Simulation summary

We ran ωB97M-V with measured sublimation enthalpies on the reaction Zn(C2H5)2(g) + 1/2 [NiCl2]2(g) → Ni(s) + ZnCl2(g) + C2H4(g) + C2H6(g) (remark: this method missed its lab check) and found that its enthalpy of reaction at 298 K is -2.20 eV.
We ran ωB97M(2) with measured sublimation enthalpies on the reaction MoO2(acac)2(g) + 3 Si2H6(g) → Mo(s) + 2 CH2CCHCCH(g) + 6 SiO(g) + 12 H2(g) (acac: acetylacetonate) (remark: the same calculation in ωB97M-V missed its lab check) and found that its enthalpy of reaction at 298 K is 14.14 eV.
We ran ωB97M(2) with measured sublimation enthalpies and rev-vdW-DF2's formation energy of the solid on the reaction MoI4(g) + 12 SiH2Cl2(g) → MoSi2(s) + 8 SiHCl3(g) + 2 SiI2(g) + 8 H2(g) (remark: the same calculation in ωB97M-V missed its lab check) and found that its enthalpy of reaction at 298 K is -1.44 eV.
When the reaction Cu(acac)2(g) + N2H4(g) → Cu(s) + 4/3 Hacac(g) + 2/3 CH3CCH(g) + 2/3 CH2CO(g) + NHNH(g) + 2/3 H2O(g) (Hacac: acetylacetone (enol), acac: acetylacetonate) is calculated with ωB97M(2) with measured sublimation enthalpies (remark: the same calculation in ωB97M-V missed its lab check), the enthalpy of reaction at 298 K is 2.17 eV.
When the reaction 2 Ni(PF3)4(g) + 3 AlI3(g) + 9/2 H2(g) → Ni2Al3(s) + 8 PF3(g) + 9 HI(g) is calculated with ωB97M(2) with measured sublimation enthalpies and rev-vdW-DF2's formation energy of the solid (remark: the same calculation in ωB97M-V missed its lab check), the enthalpy of reaction at 298 K is 13.01 eV.
We ran ωB97M-V with measured sublimation enthalpies and rev-vdW-DF2's formation energy of the solid on the reaction 6 Al(C2H5)3(g) + 1/2 [ScI3]2(g) → Al3Sc(s) + 3 Al(C2H5)2I(g) + 6 C2H4(g) + 6 C2H6(g) (remark: this method missed its lab check) and found that its enthalpy of reaction at 298 K is 0.56 eV.
We ran ωB97M(2) with measured sublimation enthalpies and rev-vdW-DF2's formation energy of the solid on the reaction Ni(EtCp)2(g) + Al(CH3)3(g) → NiAl(s) + 2 cyclo[C(CHCH3)CHCHCHCH](g) + 3/2 C2H4(g) + 5/2 H2(g) (remark: the same calculation in ωB97M-V missed its lab check) and found that its enthalpy of reaction at 298 K is 2.73 eV.
When the reaction Ti(N(CH3)2)3Cp(g) + 2 SiH3N(CH3)2(g) → TiSi2(s) + CpH(g) + 5 CH3NCH2(g) + 5 H2(g) is calculated with ωB97M(2) with measured sublimation enthalpies and rev-vdW-DF2's formation energy of the solid (remark: the same calculation in ωB97M-V missed its lab check), the enthalpy of reaction at 298 K is 6.19 eV.
When the reaction 5 Ti(N(CH3)2)4(g) + 3 SiH3N(CH3)2(g) → Ti5Si3(s) + 23 CH3NCH2(g) + 16 H2(g) is calculated with CCSD(T) with measured sublimation enthalpies and rev-vdW-DF2's formation energy of the solid, the enthalpy of reaction at 298 K is 26.88 eV.
We ran ωB97M(2) with measured sublimation enthalpies and rev-vdW-DF2's formation energy of the solid on the reaction Ni(dmap)2(g) + 4 SiH3Cl(g) → NiSi2(s) + Hdmap(g) + CH3N(CH3)CH2C(CH3)O(g) + 2 SiH2Cl2(g) + 4 H2(g) (Hdmap: 1-dimethylamino-2-propanol, dmap: 1-dimethylamino-2-propoxide) (remark: the same calculation in ωB97M-V missed its lab check) and found that its enthalpy of reaction at 298 K is -0.70 eV.
When the tungsten film growth reaction W(CH3)6(g) + 3 HCHO(g) → W(s) + 3 CO(g) + 6 CH4(g) is calculated with ωB97M(2) with measured sublimation enthalpies (remark: the same calculation in ωB97M-V missed its lab check), the enthalpy of reaction at 298 K is -7.15 eV.
We ran CCSD(T) with measured sublimation enthalpies on the reaction RhCp(CO)2(g) + 11/12 O3(g) → Rh(s) + 3/4 CpH(g) + 5/4 CO2(g) + 2 CO(g) + 1/4 H2O(g) and found that its enthalpy of reaction at 298 K is -6.74 eV.
When the reaction Cu(hfac)(vtms)(g) + 3 Al(C2H5)3(g) → CuAl2(s) + Al(C2H5)2(hfac)(g) + vtms(g) + 7 C2H4(g) + 7/2 H2(g) (hfac: hexafluoroacetylacetonate, vtms: vinyltrimethylsilane, SiC5H12) is calculated with CCSD(T) with measured sublimation enthalpies and rev-vdW-DF2's formation energy of the solid, the enthalpy of reaction at 298 K is 3.11 eV.
When the reaction 3 Mo(N(CH3)2)4(g) + SiHCl3(g) → Mo3Si(s) + 12 CH3NCH2(g) + 5 H2(g) + 3 HCl(g) is calculated with CCSD(T) with measured sublimation enthalpies and rev-vdW-DF2's formation energy of the solid, the enthalpy of reaction at 298 K is 6.76 eV.
When the reaction Ru(PhEt)(chd)(g) + 1/2 O2(g) → Ru(s) + PhEt(g) + C6H6(g) + H2O(g) (PhEt: ethylbenzene, chd: 1,3-cyclohexadiene) is calculated with ωB97M(2) with measured sublimation enthalpies (remark: the same calculation in ωB97M-V missed its lab check), the enthalpy of reaction at 298 K is -2.86 eV.
When the overall reaction TaF5(g) + (13/4) SiH2Cl2(g) = TaSi2(s) + (5/4) SiF4(g) + (13/2) HCl(g) is calculated with ωB97M(2) with measured sublimation enthalpies and rev-vdW-DF2's formation energy of the solid (remark: the same calculation in ωB97M-V missed its lab check), the enthalpy of reaction at 298 K is 1.88 eV.
We ran CCSD(T) with measured sublimation enthalpies on the reaction Ir(CH2CHCH2)(CO)3(g) + HCHO(g) → Ir(s) + CH2CCH2(g) + 4 CO(g) + 3/2 H2(g) and found that its enthalpy of reaction at 298 K is 2.52 eV.
When the reaction Co(tmeda)Cl2(g) + H2O2(g) → Co(s) + tmeda(g) + O2(g) + 2 HCl(g) (tmeda: tetramethylethylenediamine) is calculated with ωB97M(2) with measured sublimation enthalpies (remark: the same calculation in ωB97M-V missed its lab check), the enthalpy of reaction at 298 K is 2.86 eV.
We ran ωB97M-V with measured sublimation enthalpies and rev-vdW-DF2's formation energy of the solid on the reaction Co(Me-amd)2(g) + 2 SiH2I2(g) → CoSi2(s) + 2 C2H2(g) + 4 HCN(g) + 7 H2(g) + 2 I2(g) (Me-amd: N,N'-dimethylacetamidinate) (remark: this method missed its lab check) and found that its enthalpy of reaction at 298 K is 10.53 eV.
We ran ωB97M(2) with measured sublimation enthalpies on the reaction Pt(CH3)2(cod)(g) + CH3CH(CH3)OH(g) → Pt(s) + CH3C(CH3)O(g) + 5 C2H2(g) + 5 H2(g) (cod: 1,5-cyclooctadiene) (remark: the same calculation in ωB97M-V missed its lab check) and found that its enthalpy of reaction at 298 K is 11.66 eV.
We ran CCSD(T) with measured sublimation enthalpies and rev-vdW-DF2's formation energy of the solid on the reaction Ti(N(CH3)2)3Cp(g) + SiH3N(CH3)2(g) → TiSi(s) + HN(CH3)2(g) + 3 CH3NCH2(g) + 5/2 C2H4(g) and found that its enthalpy of reaction at 298 K is 4.00 eV.
When the reaction ScCp3(g) + 9/2 SiH2I2(g) → ScSi(s) + 7/2 SiI2(g) + 15/2 C2H2(g) + 9/2 H2(g) + 2 I(g) is calculated with CCSD(T) with measured sublimation enthalpies and rev-vdW-DF2's formation energy of the solid, the enthalpy of reaction at 298 K is 23.87 eV.
We ran CCSD(T) with measured sublimation enthalpies and rev-vdW-DF2's formation energy of the solid on the reaction 9 Cu(P(CH3)3)Cp(g) + 13 Al(CH3)3(g) → Cu9Al4(s) + 9 AlCp(g) + 9 P(CH3)3(g) + 39 CH3(g) and found that its enthalpy of reaction at 298 K is 72.05 eV.
When the reaction Ti(N(CH3)2)3Cp(g) + 4 Al(CH3)3(g) + 9/2 H2(g) → Al3Ti(s) + AlCp(g) + 3 HCN(g) + 15 CH4(g) is calculated with ωB97M(2) with measured sublimation enthalpies and rev-vdW-DF2's formation energy of the solid (remark: the same calculation in ωB97M-V missed its lab check), the enthalpy of reaction at 298 K is -3.26 eV.